Computed values

According to r2SCAN molecular dynamics, one impact of a neutral 35 eV Ar atom on bare Si0.5Ge0.5(100), with buckled dimers (p(2×2)) (incident along the normal, aimed at a point 0.1 Å from the middle of the widest gap between the top atoms, on a line that passes 0.51 Å from Ge 2.9 Å below the top and 1.52 Å from Ge 4.3 Å below the top, slab at 0 K, at the moment of the greatest force on the projectile) (remark: one trajectory, not a mean) has a force on the incident particle of 52.2 eV/Å, a nearest-neighbour projectile–Ge separation d_NN of 1.51 angstrom, a projectile position along the inward surface normal, with the highest host atom as zero of 1.71 angstrom and a projectile kinetic energy E_k of 7.96 eV. At the r2SCAN+rVV10 level, a rearranged form of α-cristobalite SiO2(101) with NH2, after adsorbing 1.2 HF per nm² (1.63 nm² cell) (remark: the surface is metastable, as it has a lower form) shows a VBM of the upper half of the slab vs. vacuum of -5.90 eV and an E_LUMO − E_vac for the upper half of the slab of -0.59 eV. At the r2SCAN+rVV10 with HSE06 band edges level, the Cr interstitial (Cr_i) in Ge4 S3 Se1 (space group P-1, triclinic) (atomically ordered alloy) (remark: a lower state may be missing; less sure for a partly filled d or f shell; a charge may not be stable) shows a (+2/+3) CTL above the VBM of 0.28 eV and a (+2/+3) CTL below the CBM of 1.34 eV. According to PBEsol on r2SCAN geometries, the recoil ejection of Ta from the surface of bare cubic TaN(100) (Ta bonded to 5 N atoms of the slab and 0.35 Å lower than the highest atom, initial velocity along the outward normal, 0.77 nm² supercell, T = 0 K) (remark: not checked against measurements) has a frozen-geometry removal energy E_rem of neutral Ta of 10.73 eV. According to r2SCAN+rVV10, polar orthorhombic (Pca21) HfO2 with Y on 3.12% of the cation sites and H on 1.56% of the anion sites (stress-free, one quasi-random Hf31YO63H cell) has a mean atomic charge of Y from Bader analysis of 2.22 e, a mean atomic charge of Hf from Bader analysis of 2.73 e, a mean atomic charge of O from Bader analysis of -1.37 e and a mean atomic charge of H from Bader analysis of -0.66 e. According to PBEsol ΔSCF on r2SCAN geometries, Sc on Ga's site next to Sn on Ga's site in wurtzite GaN (space group P63mc) (charge +1, atom: Sc with 4 N at 2.04 to 2.10 Å, part of the defect) (remark: such values missed their lab check, which had only other elements) has a Sc 2p core-level shift with respect to Sc_Ga in the 0 charge state of 0.44 eV. According to hybrid DFT (HSE06), the Li–Na complex (LiMg–NaMg) in magnesium oxide (MgO) (space group Fm-3m, cubic) (charge -1, spin 1/2, about Cs symmetry, nucleus: O with 6 Mg at 2.11 to 2.17 Å, 2.7 Å from the atom with the most spin) (remark: HSE06, which gave the structure, may spread the hole too far) has an isotropic hyperfine interaction with the oxygen-17 nucleus of -16.7 MHz, a ¹⁷O anisotropic hfi parameter (A∥ − a)/2 of -23.6 MHz, a C_Q(¹⁷O) of -2.77 MHz, an EFG asymmetry parameter η of 0.19, a site spin magnetisation (Voronoi-cell integration) of 0.140 electrons and a s contribution to the site's PAW-sphere spin magnetisation of 0.003 electrons. At the harmonic transition-state theory on r2SCAN+rVV10//rev-vdW-DF2 level, the reaction Cu(hfac)(cod)* + H* → Cu(cod)* + Hhfac* on Al/Cu-terminated θ-CuAl2(101) (Hhfac: hexafluoroacetylacetone (enol), cod: 1,5-cyclooctadiene, hfac: hexafluoroacetylacetonate) (remark: the same calculation in rev-vdW-DF2 missed its lab check on barriers; the saddle is only one stage's, and another may be higher; a lower path, on which other bonds change too, may exist; a much lower path may exist; DFT didn't follow the whole path) shows a log10 of the forward rate constant in s⁻¹ at 200 °C, per site at unit coverages of -15.2, a log10 of the forward rate constant in s⁻¹ at 300 °C, per site at unit coverages of -10.3, a log10 of the forward rate constant in s⁻¹ at 400 °C, per site at unit coverages of -6.9 and a base-10 logarithm of the per-site reverse rate constant in s⁻¹ at 300 °C and unit coverages of -8.9. According to RPBE//rev-vdW-DF2, *Mo(NH2)(PF3)5 → *Mo(NH2)(PF3)4 + *PF3 on β-Mo2N(001) (Mo/N-terminated) (remark: this method puts whole depositions too far uphill) has a ΔE_rxn (species adsorbed separately) of -1.18 eV. At the DFT (r2SCAN) level, an O atom (bonded to 2 Ga and 1 Zn; 1.67 Å from the defect) at interstitial H (charge +1; as a hydroxyl; nearest metals Ga at 2.4 Å, Ga at 2.5 Å, Ga at 2.6 Å, In at 2.8 Å and Zn at 2.8 Å) in amorphous In-Ga-Zn oxide (In:Ga:Zn = 2:3:1) (remark: not checked against measurements; a learned potential made the glass; without the cell's charged background, about 0.2 eV higher per unit of positive charge; with the core hole its sign may differ) shows an initial-state ΔBE(O 1s) vs. the O mean in the defect-free film of 0.19 eV and an initial-state ΔBE(O 1s) vs. the same atom without the defect of 0.23 eV. At the HSE06 ΔSCF on r2SCAN+rVV10 geometries level, a surface Hf atom (bonded to 6 O and H; 1.0 Å below the adsorbate-free surface's top heavy atom) beside reacted Si2H6 (split into H5Si2 (on Hf and O) and H (on Hf)) on bare monoclinic HfO2(001) (coverage 0.95 per nm²) (remark: its lab check passed, but had no case like this; the surface is metastable, as it has a lower form; its calibration, in a metal, may not carry over; other products may be lower; less sure for a transition metal in a compound) shows a binding energy E_b of the hafnium 4f7/2 level with respect to the vacuum level of the surface without adsorbates (calibrated to one measured line) of 21.87 eV. At the optB88-vdW//rev-vdW-DF2 level, the reaction Ru(acac)* → Ru* + acac* on Al/Ru-terminated RuAl(110) (acac: acetylacetonate) (remark: this method puts whole depositions too far uphill) shows a ΔE_rxn (species adsorbed separately) of -0.03 eV. At the binary-encounter-Bethe (BEB) theory on G0W0 levels//ωB97X-D3(BJ) level, gaseous CI4 (name: tetraiodomethane) (remark: not checked against measurements) shows a k_iz (Maxwellian, T_e = 2 eV) of 1.5e-15 m³/s, a k_iz (Maxwellian, T_e = 3 eV) of 1e-14 m³/s, a k_iz (Maxwellian, T_e = 5 eV) of 5.4e-14 m³/s and a k_iz (Maxwellian, T_e = 10 eV) of 2.2e-13 m³/s. At the r2SCAN-D4/SMD//B3LYP-D4 level, aqueous hydrolysis, with H3PO4 assisting, of the Si-O bond joining Si(OH)3 and OSi(CH3)3 in a silylated-oxide or low-k-film cluster model (3 additional explicit water molecules, 1 M etchant, associative mechanism) (remark: this method missed its lab check; in ωB97M-V/SMD it lies below a neighboring minimum, so is no barrier from that side) shows a TS3 free energy vs. free reactants (Si-O bond rupture, 25 °C) of 76.3 kJ/mol. According to DFT-PBEsol, an isolated Cu adatom at the A-type step (square microfacet) of Mg(0001) (remark: the same calculation in r2SCAN+rVV10 missed its lab check on metal adatoms; the adatom is metastable, as it's lower once it enters or rearranges the surface) has an energy change on adsorbing a free atom at the step's foot (negative if bound) of -3.558 eV. At the DFT (r2SCAN) level, an O atom (bonded to 2 Ga and 1 Zn; to 2 Ga and 2 Zn without the defect; 2.75 Å from the defect) at an O vacancy holding two H (charge +2; as one H on metal and a hydroxyl; the missing O was bonded to 1 In, 1 Ga and 2 Zn; nearest metals Zn at 1.9 Å, Zn at 2.0 Å, Ga at 2.2 Å, In at 2.4 Å and Ga at 3.5 Å) in a-In–Ga–Zn–O with cation ratio In:Ga:Zn = 1:4:1 (remark: such values missed their lab check; a learned potential made the glass; the structure isn't a minimum in HSE06) shows an oxygen-17 quadrupolar coupling C_Q of 4.72 MHz and an EFG asymmetry parameter η of 0.60. At the HSE06 (partly with r2SCAN force constants) + T-matrix level, Cr on B's site in zinc-blende BP (space group F-43m) (neutral, 3 unpaired electrons) (remark: not checked against measurements; leaves out scattering by the defect's spin or reorientation; rough, as its electronic state depends on the k-points; rough, as an atom is too loosely held to be harmonic) shows a lowest-lying phonon scattering resonance frequency, phase-shift derived, sharp or broad of 1.0 THz. According to r2SCAN on r2SCAN+rVV10 geometries, an F atom (in FS; bonded to S) of reacted SF6 (split into FS (on Ta) and 5 × F (on Ta)) on bare Ta(110) (coverage 0.81 per nm²) (remark: other products may be lower) has a Bader atomic charge q(F) in the electronic ground state of -0.61 e, a final-state partial charge on F from Bader analysis, including the charge of the core hole of -0.01 e and a change in adsorbate Bader electron population from the ground state to the core-hole state (overestimates electron transfer) of 0.82. At the PBEsol ΔSCF on r2SCAN+rVV10 geometries level, a C atom (bonded to H, 2 C and Hf, and to Ru of the surface) of intact adsorbed HfCp2Cl2 on bare Ru(0001) (coverage 0.99 per nm²) (remark: not checked against measurements; partly dissociated, with a bond stretched by over 18%) shows a core-level C 1s binding-energy shift (relative to C bonded to H, 2 C and Hf in gaseous HfCp2Cl2, after adding the adsorbate-free surface's work function) of -0.95 eV. At the B3LYP-D4/C-PCM level, the second intermediate species formed when an aqueous HF2⁻ ion breaks the silicon–nitrogen bond of the SiCN model compound SiF3-N(CH3)2 (3 further explicit waters, etchant at 1 mol/L, associative path; at this point: adduct) shows a length of the Si–N bond to the leaving group of 1.929 angstrom. At the DFT (r2SCAN) level, an O atom (bonded to 2 In and 2 Zn; 3.97 Å from the defect) at an O vacancy with one H 4.2 Å away (charge +1; as H on metal; the missing O was bonded to 3 In and 1 Zn; the metals nearest to the vacant site are In at 2.0 Å, In at 2.3 Å, In at 2.5 Å, Zn at 2.6 Å and Zn at 2.6 Å) in non-crystalline In-Zn oxide of metal composition In:Zn = 1:1 (remark: such values missed their lab check; a learned potential made the glass) shows an oxygen-17 quadrupolar coupling C_Q of 2.75 MHz and an EFG asymmetry parameter η of 0.54. According to r2SCAN + harmonic transition-state theory, Br migration by the interstitial mechanism in Ti2N (space group P42/mnm) (in the fastest direction, along [001]) (remark: not checked against measurements; the small cell strains the saddle, raising its energy; one saddle of the network is mostly a move of host atoms, with an assumed prefactor; rough, as the barrier is comparable to kT) has a log₁₀ D (D in m²/s) at 100 °C of -8.6, a log₁₀ D (D in m²/s) at 400 °C of -8.1, a log₁₀ D (D in m²/s) at 800 °C of -7.9, an activation energy for diffusion from the Arrhenius slope at 400 °C of 0.08 eV and a base-10 logarithm of the Arrhenius prefactor for diffusion in m²/s at 400 °C of -7.5. According to r2SCAN+rVV10, the reaction Sc(CF3COO)2* + F* → Sc vacancy + ScF(CF3COO)2(g) at a top Sc atom (originally bonded to 5 F) on five-coordinate site of ScF3(100) (surface area of 1.62 nm² per cell) (remark: not checked against measurements; a state may be metastable; includes a rearrangement of the surface; the vacancy's form may be peculiar to r2SCAN+rVV10) has an energy required for desorption of the etch product of 5.89 eV. At the HSE06 on r2SCAN geometries level, heavily doped Si (Fd-3m) with In substituting for 0.781% of the host atoms (3.9×10²⁰ cm⁻³) (neutral dopants in a periodic supercell, undoped r2SCAN lattice parameters, without SOC) (remark: not checked against measurements; the mass is rough, as the band is strongly mixed) shows a band velocity renormalization v/v_undoped at the Fermi surface (corrected for Brillouin-zone folding) of 0.89. At the DFT (r2SCAN) level, N on O's site next to Si on Y's site in cubic Y2O3 (space group Ia-3) (charge +1, C1 symmetry, atom: the defect's Si, with 3 O and 1 N as neighbours) shows an Einstein frequency along the stiffest axis (all other atoms fixed) of 583 cm⁻¹, an Einstein wavenumber along the intermediate principal axis (all other atoms fixed) of 558 cm⁻¹ and a single-atom vibrational frequency in the softest direction with all other atoms frozen of 532 cm⁻¹. At the RPBE//rev-vdW-DF2 level, Al(N(CH3)2)Cp adsorbed on Al-terminated NiAl(100) (remark: the same calculation in rev-vdW-DF2 missed its lab check; an adsorbate's ring lies on the surface, and has nearly left its metal) shows a formation energy referenced to solid Al and gas-phase CH4, NH3 and H2 of 7.31 eV. At the r2SCAN + harmonic transition-state theory level, a regular Ge-Ge bond near the nitrided GeO2/Ge(001) interface (1.1 Å into the Ge from interface 2, total charge 0, reaction: among the atoms of Ge-Ge + NH3, a step that breaks Ge-N, Ge-Ge and N-H and forms Ge-H, Ge-H, Ge-O and Ge-N) (remark: one path at one site in one model; a more direct path may be much lower; an end point may not be fully relaxed; more than one step, with one saddle converged; only H's modes are counted; no tunnelling; not checked against measurements) shows a reverse-rate isotope ratio, H over D, at T = 125 °C of 1.8 and a reverse-rate isotope ratio, H over D, at T = 400 °C of 1.6. According to DFT (r2SCAN), InAs (F-43m) with Al replacing 1.56% of the In atoms (2.8×10²⁰ cm⁻³) (regular array of uncharged dopant atoms, r2SCAN+rVV10-optimized cell of the undoped host, spin-orbit effects omitted) (remark: not checked against measurements) has a zone-folding-corrected conduction-band group velocity relative to the undoped band's, at the Fermi level that one electron per dopant would give of 1, a conduction-band unfolding weight at the nominal Fermi energy for one electron per impurity of 100 %, an Al character of the conduction band at the Fermi level corresponding to one electron per dopant of 0.5 % and a projected weight of the undoped conduction band on the atom to be replaced, at the level one electron per dopant would reach of 1.0 %. At the hybrid DFT (HSE06) level, the B–Te complex (BSi–TeSi) in diamond cubic silicon (space group Fd-3m, cubic) (charge 0, spin 1/2, about Cs symmetry, nucleus: Si with 4 Si at 2.36 Å, 5.8 Å from the atom with the most spin, mean of 2 alike) (remark: the cell is far too small for this state; sensitive to the k-mesh) shows a site spin magnetisation (Voronoi-cell integration) of 0.006 electrons, a s contribution to the site's PAW-sphere spin magnetisation of 0.002 electrons and a p-orbital spin population in the atom's PAW sphere of 0.001 electrons. At the ωB97M-V/C-PCM//B3LYP-D4 level, the reaction of H2SO4 with In(OH)2(H2O)–PH2 (model compound for InP) that cleaves the In–P linkage in aqueous solution (extra explicit H2O: 3, etchant: 1 mol/L, preassociated, pathway: metal binds incoming ligand first) (remark: this method missed its lab check; includes the metal's uptake of water; the metal may hold too few waters) shows a free energy of activation for step 1 (hydrogen transfer) relative to the separate reactants at 25 °C of -27.8 kJ/mol, a Gibbs energy of the first intermediate relative to the separated reactants, with the bond whole and no new group other than water on the metal, 25 °C of -66.9 kJ/mol, a Gibbs energy of the In–O bond-forming transition state (TS2) at 25 °C measured from the reactants at infinite separation of -27.3 kJ/mol and a TS3 free energy vs. free reactants (In-P bond rupture, 25 °C) of -61.4 kJ/mol. At the PBEsol on rescaled r2SCAN geometries level, a freestanding 0.65-nm-thick (0001)-oriented thin film of osmium (Os) (space group P63/mmc, hexagonal) (3 atomic planes, ordered array of 7.7 O adatoms per nm² on the upper surface) shows a DOS(E_F) normalised by the number of atoms in the conductor of 0.835 states/(eV atom). At the r2SCAN on HSE06 geometries level, F on O's site next to N on O's site in HfSiO4 (space group I41/amd) (charge +1, spin 1/2, about Cs symmetry, nucleus: O with 1 Si at 1.63 Å and 2 Hf at 2.11 to 2.29 Å, 2.76 Å from the atom with the most spin, mean of 2 alike) shows a site spin magnetisation (Voronoi-cell integration) of 0.029 electrons.